Calculated properties

r2SCAN run on LiCdBO3 [P-1], (001) surface, 16.5 Å film finished: ionization potential = 6.18 eV
r2SCAN run on BaV2F6 [P-31m], neutral H interstitial, 27-atom cell (remark: not the ground state) finished: net spin moment of the cell = 17 μB, largest spin moment on one atom = 2.329 μB
PBEsol run on Ge1 Sc1 Te3, Se at the Te position (Se_Te) (next to 3 Ge and 3 Sc) in a sheet, site fraction 1/12 finished: density of states within about 0.4 eV of the Fermi level = 0.450 states/eV per atom
r²SCAN+D3(BJ) run on HfMoPt4Si6 [Pm], Ge substituting for Si (next to 2 Hf, 2 Mo and 2 Pt), 1 in 12 finished: density of states within about 0.4 eV of the Fermi level = 0.266 states/eV per atom
r²SCAN+SOC run on Hf2Mo4CN5 [C2] finished: density of states within about 0.4 eV of the Fermi level = 0.356 states/eV per atom
PET-OMat-S (machine-learned potential) run on PdSe2 [Pa-3], In substituting for Pd, 1 in 8 finished: substitution energy = 0.28 eV
r2SCAN run on Ag1 Al1 Ga3(10-10) slab [P63mc], 7.7 Å thick film (remark: doubtful: it includes the strain energy of another functional's geometry) finished: surface energy = 0.65 J/m²
r2SCAN run on Ni1 Se2, neutral Se antisite on the Ni site (Se_Ni) in a sheet, Se-rich limit, 36-atom supercell finished: defect formation energy = 0.98 eV
SevenNet-0 (machine-learned potential) run on Mo3 Ta4 [R3m] finished: elastic constant C44 = 32.35 GPa, Poisson's ratio (Hill average) = 0.430, longitudinal speed of sound in a polycrystal = 4.395 km/s, transverse speed of sound in a polycrystal = 1.537 km/s, elastic Debye temperature = 201.8 K
PBEsol run on Ti2NbRu3 [P4/mmm], Pd substituting for Ru (site 3 of 4), 4.17% Pd (remark: doubtful: the cells may differ in a second way, such as a distortion that only some of them made, so their differences needn't come from the stated change) finished: density of states within about 0.4 eV of the Fermi level = 0.648 states/eV per atom
r²SCAN+D3(BJ) run on Br1 H1 S1 Zr1 [R3m] finished: mean electron mass = 0.92 electron masses
HSE06 run on Al1 Ba1 Ge1 Zn2 [I4mm] finished: calculated band gap = 0.00 eV
HSE06 run on F4 Sr1 Zn1(001) slab [I41/a], 5.8 Å thick film finished: calculated band gap = 7.25 eV
LDA run on ordered In0.6Ga0.4Sb(100) slab [I-4m2], 9.0 Å thick film finished: electron affinity = 4.22 eV
r2SCAN run on Ba3 Mg1 Se8 Y3 [R-3m] finished: density of states within about 0.4 eV of the Fermi level = 0.217 states/eV per atom
optB88-vdW run on Ca2 Pd3 Sb2(100) slab [C2/m], 14.9 Å thick film finished: work function = 3.43 eV
WC run on Ga2 La1 Sc1 [Fm-3m] finished: density of states within about 0.2 eV of the Fermi level = 0.540 states/eV per atom, mean Fermi velocity = 4.370 10⁵ m/s
LDA run on RbAg2PS2Se2 [C2], neutral Se-on-S antisite, 32-atom cell, from the pure elements (remark: doubtful: it includes the strain energy of another functional's geometry) finished: defect formation energy = 0.46 eV
r2SCAN run on Bi2 Hg1 Sn1(110) slab [Fm-3m], 13.5 Å thick film finished: mean distance to the nearest neighbour = 3.171 Å, distance between the film's outermost nuclei = 12.20 Å, shortest distance between two atoms = 3.088 Å
SevenNet-l3i5 (machine-learned potential) run on Sr3Zn6Al3SiGe2 [C2] finished: volume = 20.5 Å³ per atom
r²SCAN+D3(BJ) run on Au1 Cl1 Cs1 Rb1(11-20) slab [R3m], 12.0 Å thick film finished: surface energy = 0.27 J/m²
PBEsol run on Co6NiSi7 [C2/m], neutral B interstitial, 28-atom cell, from the pure elements (remark: doubtful: the cells may differ in a second way, such as a distortion that only some of them made, so their differences needn't come from the stated change) finished: defect formation energy = 1.63 eV
HSE06 run on La1 Sc1 Se4 Tl2 [P2/m], neutral La antisite on the Tl site (La_Tl) (site 1 of 2), 32 atoms/cell (remark: doubtful: the moment doesn't fit the electron count, so bands are partly filled on this k-mesh) finished: calculated widest gap near the Fermi level = 1.294 eV, calculated gap between filled and empty levels = 0.000 eV, net spin moment of the cell = 1 μB, largest spin moment on one atom = 0.339 μB
r2SCAN run on Au1 Zr8(100) slab [I4/mmm], 19.1 Å thick film finished: surface energy = 1.80 J/m²